* orthorhombic Na₂CuScF₇ (Pnma), at a temperature of 300 K: r²SCAN κ_L,a 1.4 W/m·K, lattice thermal conductivity along the b axis 1.5 W/m·K, c-axis phonon thermal conductivity k_ph 1.3 W/m·K
* orthorhombic Bi₂GeO₅ (Cmc2₁), at a temperature of 300 K: r²SCAN lattice component of thermal conductivity (κ_l) 1.5 W/m·K, isotope-pure lattice thermal conductivity (LTC) 1.5 W/m·K, lattice thermal conductivity at a grain size of 100 nm 1.3 W/m·K, thermal diffusivity of the lattice 0.66 mm²/s, ρc_v 2.27 MJ/(m³ K), heat-capacity-weighted anharmonic phonon linewidth as a percentage of frequency 4.7
* monoclinic thorium titanate (ThTi₂O₆) (C2/c), at a temperature of 300 K: r²SCAN lattice component of thermal conductivity (κ_l) 4.2 W/m·K, isotope-pure lattice thermal conductivity (LTC) 4.2 W/m·K, lattice thermal conductivity at a grain size of 100 nm 3.1 W/m·K, thermal diffusivity of the lattice 1.6 mm²/s, ρc_v 2.59 MJ/(m³ K), heat-capacity-weighted anharmonic phonon linewidth as a percentage of frequency 3.0
* trigonal K₃ScSb₂O₆ (P3̄m1), at a temperature of 300 K: r²SCAN lattice component of thermal conductivity (κ_l) 3.1 W/m·K, isotope-pure lattice thermal conductivity (LTC) 3.1 W/m·K, lattice thermal conductivity at a grain size of 100 nm 2.5 W/m·K, thermal diffusivity of the lattice 1.6 mm²/s, ρc_v 2.00 MJ/(m³ K), heat-capacity-weighted anharmonic phonon linewidth as a percentage of frequency 3.3
* monoclinic Ag₂AuAlF₆ (C2/m), at a temperature of 300 K: r²SCAN lattice component of thermal conductivity (κ_l) 1.6 W/m·K, isotope-pure lattice thermal conductivity (LTC) 1.6 W/m·K, lattice thermal conductivity at a grain size of 100 nm 1.4 W/m·K, thermal diffusivity of the lattice 0.59 mm²/s, ρc_v 2.61 MJ/(m³ K), heat-capacity-weighted anharmonic phonon linewidth as a percentage of frequency 6.2
* orthorhombic niobia (Nb₂O₅) (P2₁2₁2₁), at a temperature of 300 K: r²SCAN lattice component of thermal conductivity (κ_l) 2.8 W/m·K, isotope-pure lattice thermal conductivity (LTC) 2.8 W/m·K, lattice thermal conductivity at a grain size of 100 nm 2.2 W/m·K, thermal diffusivity of the lattice 1.3 mm²/s, ρc_v 2.10 MJ/(m³ K), heat-capacity-weighted anharmonic phonon linewidth as a percentage of frequency 2.7 [lab value: Nb2O5 (amorphous): thermal conductivity 1.1 W/(m K) (film, 298 K, after heating to 500 C, picosecond thermoreflectance)]
* calcite-type indium(III) borate (R3̄c), at a temperature of 600 K: r²SCAN κ_L,a 7.8 W/m·K, lattice thermal conductivity along the b axis 7.8 W/m·K, c-axis phonon thermal conductivity k_ph 7.6 W/m·K
* LaSeCl (Pnma), at 600 K: r2SCAN+rVV10 lattice component of thermal conductivity (κ_l) 1.3 W/m·K, isotope-pure lattice thermal conductivity (LTC) 1.3 W/m·K, lattice thermal conductivity at a grain size of 100 nm 1.1 W/m·K, thermal diffusivity of the lattice 0.79 mm²/s, ρc_v 1.63 MJ/(m³ K), heat-capacity-weighted anharmonic phonon linewidth as a percentage of frequency 3.5
* NiPdGaF6 (C2/c), at 600 K: r2SCAN+U lattice component of thermal conductivity (κ_l) 1.7 W/m·K, isotope-pure lattice thermal conductivity (LTC) 1.7 W/m·K, lattice thermal conductivity at a grain size of 100 nm 1.5 W/m·K, thermal diffusivity of the lattice 0.56 mm²/s, ρc_v 2.97 MJ/(m³ K), heat-capacity-weighted anharmonic phonon linewidth as a percentage of frequency 5.7
* AlVAsO6 (P42nm), at 300 K: r2SCAN+U κ_L,a 22 W/m·K, lattice thermal conductivity along the b axis 22 W/m·K, c-axis phonon thermal conductivity k_ph 25 W/m·K
* trigonal BaCoV₂O₈ (P3̄), at a temperature of 600 K: r2SCAN+U lattice component of thermal conductivity (κ_l) 1.7 W/m·K, isotope-pure lattice thermal conductivity (LTC) 1.7 W/m·K, lattice thermal conductivity at a grain size of 100 nm 1.5 W/m·K, thermal diffusivity of the lattice 0.60 mm²/s, ρc_v 2.77 MJ/(m³ K), heat-capacity-weighted anharmonic phonon linewidth as a percentage of frequency 5.4
* hexagonal Ba₃MgPt₂O₉ (P6₃/mmc), at a temperature of 300 K: r²SCAN (remark: metallic, and in good metals electrons carry most of the heat; the lattice part leaves out scattering by electrons, so may be too high) κ_L,a 3.2 W/m·K, lattice thermal conductivity along the b axis 3.2 W/m·K, c-axis phonon thermal conductivity k_ph 3.3 W/m·K
* AuRhS2 (R-3m), at 600 K: r²SCAN κ_L,a 12 W/m·K, lattice thermal conductivity along the b axis 12 W/m·K, c-axis phonon thermal conductivity k_ph 12 W/m·K
* orthorhombic Sr₂CaS₃ (Immm), at a temperature of 300 K: r2SCAN+rVV10 κ_L,a 10 W/m·K, lattice thermal conductivity along the b axis 9.7 W/m·K, c-axis phonon thermal conductivity k_ph 7.9 W/m·K
* Mg4CdSe5 (P3m1), at 300 K: r2SCAN+rVV10 κ_L,a 10 W/m·K, lattice thermal conductivity along the b axis 10 W/m·K, c-axis phonon thermal conductivity k_ph 3.8 W/m·K
* monoclinic Sr₂Cu(BO₃)₂ (C2/m), at a temperature of 300 K: r²SCAN κ_L,a 1.8 W/m·K, lattice thermal conductivity along the b axis 4.7 W/m·K, c-axis phonon thermal conductivity k_ph 3.4 W/m·K